Relaxed structures from a DFT study of Ge on In's site near the interface of amorphous HfO2 on amorphous In3GaZn2O8

They can include metastable forms and reference structures, such as a clean host or a free molecule. Learned potentials proposed many of the starting structures, and made any amorphous part.

A periodic cell (Ga20GeHf80In59O320Zn40, net moment 1 μB), relaxed in HSE06:
520
Lattice="11 11 0 -11 11 0 0 0 26.6804" pbc="T T T"
O 4.333 5.786 0.324
In 1.715 9.275 0.301
O 4.345 16.785 0.304
In 1.712 20.235 0.267
O -5.957 11.034 0.517
O 4.876 11.058 0.549
Ga 0.841 4.072 0.749
O -7.516 8.299 0.699
O 3.472 8.299 0.721
Ge -1.433 12.558 0.677
Ga 0.769 15.06 0.785
O -0.47 5.409 0.927
O -0.548 16.376 0.887
In -1.354 1.819 0.955
O 0.366 7.837 1.143
Zn -5.952 12.881 1.108
Zn 4.95 12.898 1.133
O 0.395 18.781 1.111
O -3.969 5.291 1.415
Zn -4.115 7.357 1.404
Zn 6.89 7.414 1.431
O -3.558 9.724 1.449
O 7.397 9.681 1.438
O -3.973 16.32 1.419
O -2.168 7.349 1.545
O -2.155 18.365 1.581
In -1.385 9.374 1.772
In -1.404 20.399 1.791
O 0.598 2.586 1.91
O 0.728 10.239 1.944
In -9.096 11.943 1.912
O 1.946 16.145 1.915
O 0.691 21.218 1.89
O 1.939 5.068 1.959
In -6.141 9.532 1.95
In 4.806 9.55 1.987
In 3.664 6.531 2.105
O 0.666 13.765 2.09
In 3.656 17.552 2.08
Zn 7.196 11.443 2.224
Zn -3.758 11.444 2.337
O -1.691 11.478 2.279
In 1.731 12.028 2.344
In -2.11 5.272 2.353
Ga 0.717 6.458 2.385
O -7.453 13.162 2.431
Zn -5.082 15.131 2.394
Zn 5.904 15.133 2.418
In -2.117 16.263 2.368
Ga 0.745 17.497 2.415
O 9.218 11.408 2.478
O 3.515 13.164 2.503
O -4.58 13.28 2.516
O 6.409 13.287 2.502
O -5.617 7.638 2.739
O -1.835 3.21 2.771
O 5.366 7.649 2.762
O -7.889 10.423 2.911
O 3.095 10.423 3.024
O -1.855 14.321 3.026
Zn 2.961 14.88 3.241
Zn 3.021 3.831 3.271
O 2.107 7.344 3.254
O 2.129 18.407 3.265
O 4.611 5.042 3.433
O 4.59 16.061 3.422
O -5.238 10.711 3.545
O 5.774 10.731 3.537
O -0.528 6.012 3.648
In 1.522 9.216 3.727
O -0.49 16.992 3.659
In 1.52 20.287 3.701
Zn -6.798 11.856 3.843
O -0.792 9.139 3.872
Zn 4.245 11.877 3.881
O -0.756 20.11 3.885
In -0.004 3.336 4.005
Zn 7.735 13.438 3.959
Zn -3.281 13.501 3.988
In -0.034 14.509 4.065
O -3.119 5.635 4.235
O 0.641 1.274 4.315
O 0.676 12.284 4.306
O -3.095 16.682 4.292
In 9.912 11.123 4.526
In -1.067 11.163 4.477
In -5.261 6.579 4.652
In 5.765 6.593 4.67
In -1.801 7.407 4.663
In -1.786 18.41 4.675
O 1.838 4 4.751
O 1.854 15.036 4.787
O -3.758 8.101 4.865
O 7.255 8.131 4.87
O -2.999 11.682 4.87
O 7.989 11.696 4.951
In -4.392 9.942 5.317
In 6.606 9.963 5.323
O -7.551 12.317 5.504
O 3.447 12.326 5.53
O -1.204 3.687 5.637
O 3.811 6.909 5.67
O -3.922 14.111 5.728
O 7.052 14.105 5.68
O 3.816 17.923 5.681
Ga -2.92 4.662 5.847
O -9.174 9.322 5.751
O 1.81 9.265 5.768
O -1.168 14.752 5.76
Ga -2.899 15.68 5.895
In 2.592 5.258 6.22
O -4.697 5.522 6.347
O -6.276 9.72 6.325
O 4.712 9.715 6.323
In -9.492 12.096 6.258
In 1.513 12.124 6.284
In 2.599 16.282 6.252
O -4.704 16.521 6.364
O -1.135 7.924 6.543
Ga -7.667 8.485 6.517
Ga 3.334 8.463 6.531
O 10.619 11.015 6.534
O -0.375 11.053 6.506
O -1.113 18.906 6.562
Ga -6.758 11.416 6.914
Ga 4.239 11.405 6.931
In -3.373 12.429 6.939
Zn -5.498 14.603 6.893
Zn 5.498 14.604 6.881
Zn 0.267 9.178 6.972
In 7.607 12.438 6.957
Zn 0.294 20.16 6.985
O -3.56 10.373 7.183
O 7.411 10.375 7.209
O -2.198 5.305 7.448
O -5.437 12.57 7.396
O 5.548 12.58 7.407
O 3.817 4.251 7.499
O 1.01 5.505 7.482
O 3.832 15.271 7.514
O -2.248 16.317 7.537
O 1.024 16.523 7.524
In -0.436 3.965 7.66
In -0.422 14.99 7.73
O 0.833 2.237 7.915
Ga -1.867 7.037 7.937
O -8.278 11.285 7.914
O 2.716 11.275 7.925
O 0.838 13.243 7.947
Ga -1.868 18.052 7.963
O -1.934 2.31 8.07
O -1.937 13.297 8.091
Zn -4.651 6.06 8.165
Zn -4.615 17.042 8.187
O 2.811 19.115 8.249
O 2.825 8.098 8.266
In -0.708 11.579 8.574
In 10.287 11.572 8.57
O -3.476 7.561 8.731
O 7.521 7.573 8.755
O -4.682 15.068 8.827
O 6.329 15.087 8.813
O 0.46 9.763 8.855
O 0.466 20.759 8.87
Zn 1.466 6.715 8.974
Zn 1.473 17.732 9.004
In -3.975 9.675 9.079
In 7.017 9.669 9.095
O -0.602 7.015 9.281
O -0.604 18.019 9.307
Zn -5.585 12.327 9.412
Zn 5.415 12.326 9.423
Zn -8.88 12.927 9.355
Zn 2.123 12.924 9.38
In 4.293 4.464 9.545
In -8.39 9.784 9.528
In 2.598 9.775 9.534
O -5.992 10.39 9.567
O 5.002 10.395 9.582
In 4.304 15.465 9.557
In -2.985 3.359 9.747
O -1.971 10.037 9.73
O 9.026 10.039 9.74
O -3.722 12.232 9.736
O 7.283 12.252 9.728
O -0.972 4.232 9.786
O -5.738 6.421 9.829
O 5.266 6.409 9.836
In -2.99 14.348 9.755
O -0.97 15.226 9.818
O -7.026 13.452 9.887
O 3.978 13.456 9.9
O 2.65 5.653 10.249
Ga -0.51 8.795 10.254
O 2.66 16.651 10.265
Ga -0.508 19.799 10.267
O -0.585 1.193 10.52
O -0.582 12.19 10.53
O 1.311 8.036 10.703
O -8.693 11.443 10.74
O 1.319 19.03 10.716
Ga -1.208 5.898 10.773
O 2.31 11.436 10.752
Ga -1.21 16.902 10.793
In -4.001 7.054 10.975
In 6.997 7.055 10.99
In 3.774 7.174 11.127
In 3.774 18.178 11.141
O 1.64 2.958 11.182
O -2.999 5.266 11.162
O -4.36 9.071 11.151
O 6.631 9.071 11.166
O 1.641 13.955 11.2
O -3 16.265 11.17
O -1.844 7.657 11.321
In -2.483 11.571 11.255
In 8.514 11.581 11.253
O -1.85 18.66 11.339
O -7.432 9.144 11.537
O 3.56 9.136 11.546
Ga -5.841 10.127 11.532
Ga 5.149 10.125 11.543
In -0.397 3.025 11.576
In -0.398 14.018 11.598
O -2.492 2.705 11.764
Zn -10.25 11.379 11.845
O -2.496 13.697 11.771
Zn 0.75 11.374 11.854
In -7.446 12.913 11.92
In 3.556 12.914 11.934
O 4.035 4.061 12.11
In 2.024 4.777 12.104
O -0.208 9.68 12.085
O 4.039 15.059 12.12
In 2.028 15.776 12.116
O -0.205 20.681 12.088
O -0.134 5.227 12.163
O -5.584 11.878 12.222
O 5.417 11.878 12.228
O -0.129 16.23 12.177
O -5.595 6.742 12.546
O 5.399 6.746 12.548
In 1.316 8.315 12.779
In 1.313 19.315 12.789
Zn -2.962 4.21 12.901
Zn -2.962 15.208 12.905
O -2.942 10.692 13.031
O 8.06 10.702 13.03
In -1.883 8.788 13.082
In -1.886 19.797 13.091
O -0.179 1.513 13.154
O 2.59 6.588 13.165
O -0.177 12.506 13.165
O 2.595 17.591 13.175
Ga 4.966 5.093 13.271
Ga 4.974 16.092 13.277
O -8.387 12.004 13.561
O 2.615 12.002 13.571
O -5.798 9.853 13.668
O 5.199 9.855 13.677
O -4.615 15.094 13.8
O 6.389 15.088 13.807
O 1.227 3.929 13.948
O -0.305 7.485 13.855
O -0.308 18.49 13.866
Zn -5.129 8.048 13.976
Zn 5.866 8.047 13.982
O 1.229 14.929 13.96
O -3.271 7.741 14.103
O 7.726 7.749 14.11
Hf -4.639 11.41 14.209
Hf 6.358 11.414 14.214
Zn -7.626 10.366 14.327
Zn 3.369 10.364 14.337
O -1.809 4.596 14.413
Hf -0.032 5.575 14.367
O -1.807 15.595 14.415
Hf -0.031 16.579 14.375
O 2.23 8.765 14.648
Hf 1.188 2.029 14.679
O -8.769 8.768 14.654
Zn -1.21 11.725 14.706
Zn 9.785 11.735 14.695
Hf 1.19 13.028 14.69
O 4.316 5.302 15.007
O 4.318 16.3 15.012
O -5.786 12.925 15.094
O 5.208 12.923 15.103
Hf 3.129 6.998 15.341
Hf 3.135 17.997 15.344
O 0.494 10.95 15.402
O -10.51 10.953 15.389
O -2.925 11.45 15.395
O 8.074 11.453 15.392
Zn -2.712 6.718 15.576
Zn -2.71 17.718 15.575
O -0.56 2.442 15.66
O -6.105 7.976 15.67
O 4.889 7.977 15.676
O -0.558 13.438 15.663
O 1.482 5.91 15.814
Hf -5.178 14.899 15.771
Hf 5.818 14.894 15.778
O 1.486 16.917 15.819
O -0.993 5.951 16.249
O -5.139 10.761 16.179
O 5.867 10.766 16.19
O -8.537 13.377 16.224
O 2.465 13.369 16.235
O -7.88 10.718 16.286
O 3.122 10.711 16.296
O -0.992 16.951 16.253
Hf -1.747 3.866 16.431
O -4.047 5.447 16.388
O -3.516 13.81 16.387
O 7.481 13.808 16.392
Hf -1.743 14.863 16.432
O -4.047 16.45 16.386
Hf -9.628 9.74 16.669
Hf 1.373 9.738 16.685
Hf -6.657 12.211 16.839
Hf 4.342 12.206 16.854
O -3.356 7.937 17.069
O 7.643 7.938 17.069
Hf -5.185 8.934 17.198
Hf 5.814 8.934 17.203
O 2.479 7.827 17.258
Hf -3.212 11.923 17.318
Hf 7.784 11.918 17.318
O -6.339 14.394 17.338
O 4.655 14.392 17.349
O 2.491 18.83 17.265
O -0.205 8.291 17.388
O -0.2 19.293 17.381
O 0.14 4.114 17.591
Hf 0.647 6.416 17.636
O 0.15 15.115 17.591
Hf 0.652 17.42 17.643
O -1.529 10.689 17.68
O 9.471 10.688 17.667
Hf 2.018 3.316 17.903
Hf 2.028 14.316 17.912
O -1.754 2.081 18.244
O -2.361 4.659 18.214
O -1.745 13.086 18.235
O -2.356 15.661 18.211
Hf -1.957 8.811 18.349
O -5.059 12.269 18.315
O 5.944 12.273 18.329
Hf -1.956 19.812 18.343
Hf -3.918 6.02 18.352
O -5.687 7.39 18.429
O 5.315 7.393 18.436
Hf -3.911 17.022 18.35
O -6.501 9.894 18.525
O 4.502 9.897 18.529
O -3.778 10.026 18.523
O 7.223 10.028 18.526
O -9.71 10.676 18.471
O 1.287 10.675 18.486
O 2.185 5.183 18.703
O -7.638 12.888 18.671
O 3.363 12.884 18.686
O 2.19 16.185 18.711
O 0.898 2.139 19.12
O 0.902 13.142 19.128
Hf -0.513 0.57 19.225
Hf -0.511 11.572 19.233
O -5.015 15.809 19.326
O 5.982 15.806 19.332
Hf -0.943 3.678 19.427
Hf -7.376 8.148 19.386
Hf 3.635 8.152 19.402
Hf -5.76 13.997 19.435
Hf -0.933 14.683 19.423
O -0.304 5.881 19.501
O -2.646 7.186 19.498
Hf 5.239 13.995 19.453
O -0.301 16.882 19.502
O -2.64 18.191 19.496
O 1.52 7.727 19.755
O 1.513 18.727 19.751
O -0.984 9.488 20.012
Hf -5.103 10.699 20.027
Hf 5.896 10.705 20.034
O -0.981 20.495 20
Hf -8.501 11.679 20.08
Hf 2.494 11.689 20.108
O -4.166 13.439 20.486
O 6.82 13.436 20.522
Hf 1.542 5.781 20.629
Hf 1.54 16.786 20.634
O -1.166 1.944 20.702
O -2.283 4.493 20.725
O 3.636 6.558 20.654
O -8.276 9.72 20.738
O 2.719 9.724 20.749
O -6.484 12.037 20.717
O 4.512 12.041 20.733
O -1.168 12.953 20.692
O -2.277 15.51 20.711
O 3.633 17.565 20.652
O -5.922 9.032 20.906
O 5.072 9.034 20.908
O 0.49 3.996 21.029
O -10.357 11.192 20.997
O 0.631 11.191 21.018
O 0.484 15.001 21.039
Hf -1.683 6.331 21.129
O -6.699 14.685 21.141
Hf -1.682 17.343 21.134
Hf 0.72 9.072 21.186
O 4.29 14.69 21.153
Hf 0.716 20.082 21.187
O -3.676 10.637 21.386
O 7.319 10.634 21.39
O -8.696 12.927 21.71
O 2.29 12.927 21.741
O 0.12 6.977 21.877
O 0.118 17.988 21.879
Hf -3.495 14.491 21.961
Hf 7.495 14.48 22.002
Hf 0.321 2.149 22.073
O -2.94 7.593 22.092
Hf 0.301 13.158 22.092
O -2.945 18.598 22.093
Hf 4.402 5.487 22.226
Hf 4.398 16.498 22.227
O -4.583 5.201 22.388
O -4.578 16.196 22.377
O 2.268 5.625 22.528
O 2.264 16.644 22.534
Hf -7.091 9.145 22.592
Hf 3.911 9.137 22.606
Hf -2.782 9.506 22.646
Hf -6.849 13.148 22.641
Hf 8.225 9.512 22.652
Hf 4.15 13.166 22.663
O 1.972 8.558 22.825
O -0.761 9.374 22.812
O 1.97 19.57 22.818
O -0.761 20.403 22.794
O -2.13 5.342 23.066
O -6.776 11.041 23.116
O 4.182 11.049 23.121
O -2.126 16.347 23.07
O -4.792 13.343 23.212
O -2.068 13.595 23.223
O -2.103 2.601 23.283
O -6.213 7.37 23.263
O 4.819 7.357 23.253
O 6.193 13.352 23.267
O -6.945 15.039 23.633
O 4.047 15.068 23.643
O 0.607 0.677 23.714
O 0.423 3.246 23.813
Hf -3.715 6.567 23.792
Hf 1.359 6.853 23.819
O 0.545 11.686 23.764
O 0.444 14.252 23.823
Hf -3.731 17.568 23.79
Hf 1.349 17.875 23.817
O -3.726 8.634 24.244
O 7.298 8.63 24.247
O -2.368 10.884 24.223
O 8.617 10.895 24.25
Hf -1.258 15.201 24.541
Hf -1.286 4.206 24.553
Hf -3.444 12.693 24.581
O -7.786 12.824 24.554
O 3.225 12.879 24.583
Hf -0.474 10.202 24.672
Hf 7.535 12.686 24.679
Hf -0.474 21.248 24.684
O -7.228 9.209 24.834
O 3.799 9.184 24.813
O -0.047 5.89 24.908
O -4.841 11.205 24.948
O -0.066 16.912 24.901
O -5.216 5.82 24.995
O 5.761 5.791 24.997
O 2.826 6.3 25.03
O 6.135 11.186 24.982
O 2.81 17.311 25.041
O 0.587 8.475 25.25
O 0.605 19.512 25.233
Hf 1.175 1.907 25.25
Hf -6.864 11.122 25.26
Hf 4.095 11.117 25.252
Hf 1.184 12.877 25.302
O -2.984 14.497 25.391
O -2.979 3.503 25.474
O -2.554 6.24 25.462
O -2.589 17.24 25.476
Hf 3.864 4.345 25.602
Hf -6.499 7.388 25.57
Hf 4.505 7.392 25.585
Hf 3.798 15.336 25.608
Hf -3.702 9.863 26.046
Hf 7.321 9.865 26.044
O -0.148 0.582 26.182
O -0.405 3.134 26.212
O -1.706 9.133 26.187
O -0.414 14.043 26.202
O -1.683 20.146 26.214
O 2.171 3.512 26.272
Zn -4.278 4.657 26.301
Hf -0.957 7.102 26.347
O 2.239 11.197 26.253
O -0.282 11.558 26.281
O 2.116 14.518 26.301
Zn -4.202 15.683 26.296
O -5.729 14.21 26.432
O 5.219 14.216 26.449
Hf -0.98 18.093 26.367
O 6.063 8.293 26.529
O -8.619 11.29 26.493
O -4.945 8.305 26.553
O -2.972 11.968 26.556
O 7.962 11.964 26.634
